Calculated properties

Calculations on Ba3CaBiTe2Br in Immm with PET-OMat-S (machine-learned potential) (remark: doubtful: the cell and its end members may not have kept one structure) yield a formation energy referenced to the I4/mmm phases of Ba4BiTe2Br and Ca4BiTe2Br of 34.53 meV/atom.